First-principles data

Task: estimate the DFT (r2SCAN) result for calcium selenate (space group I41/amd) (remark: doubtful).
Answer: hole effective mass (harmonic mean over directions) 3.366 m0

Q: What does MACE-MPA-0 (machine-learned potential) give for Ta2Tl (space group I4/mmm)?
A: The V/N is 18.9 Å³ per atom.

Task: estimate the hybrid DFT (HSE06) result for WPtNi2 (space group I-4m2) (remark: without LO-TO splitting).
Answer: highest-frequency Γ mode without LO–TO splitting 261 cm⁻¹

Q: What does DFT (r2SCAN) give for K2N2F (space group C2/m)?
A: The V/N is 18.3 Å³ per atom.

Task: estimate the DFT (r2SCAN) result for MoPt3 (space group Pmmn).
Answer: longest Pt–X distance (X = first-shell neighbor) 2.844 angstrom

Task: estimate the DFT (r2SCAN) result for Cs2Li2HfSe4 (space group C222).
Answer: a-axis lattice constant 6.368 angstrom, unit-cell edge length b 14.31 angstrom, lattice constant c 6.351 angstrom, ρ 4.443 g cm⁻³, average nearest-neighbour interatomic distance 2.815 angstrom and Cs–neighbour distance averaged over the 16 closest atoms 4.067 angstrom

Task: estimate the MACE-MPA-0 (machine-learned potential) result for KAlS2 (space group I-4m2).
Answer: frequency of the lowest Γ-point optical mode (negative values denote imaginary frequencies) 97.05 cm⁻¹

Task: estimate the vdW-DF result for Sr2SnPbO6 (space group Cm).
Answer: formation energy referenced to the C2/m phases of SrSnO3 and SrPbO3 2.616 meV per atom